Calculated properties

Nb4N3 [I4/mmm, tetragonal], Ca in solid solution, chemical potentials bounded by the elemental phases or spontaneous vacancy formation, competing compounds not considered
functional: PBEsol on r2SCAN geometries
remark: the same calculation in r2SCAN missed its lab check
equilibrium activation energy Q for diffusion via Nb vacancies in the Nb-rich limit, measured from its lowest-energy site: 5.61 eV
equilibrium activation energy for diffusion by the Nb vacancy mechanism, relative to its most stable site (N-rich limit): 3.58 eV

niobium carbide (NbC) [Fm-3m, cubic], K in solid solution, chemical potentials bounded by the elemental phases or spontaneous vacancy formation, competing compounds not considered
functional: optB86b-vdW on r2SCAN geometries
remark: the same calculation in r2SCAN missed its lab check; may not be converged with the cell's size; this route is in doubt
equilibrium activation energy Q for diffusion via Nb vacancies in the Nb-rich limit, measured from its lowest-energy site: 7.18 eV
equilibrium activation energy for diffusion by the Nb vacancy mechanism, relative to its most stable site (C-rich limit): 7.05 eV